PBE0 run on orthorhombic Ge2SiN4 (space group Imma), -1.5% biaxial strain parallel to (001) finished: calculated electronic band gap = 4.3 eV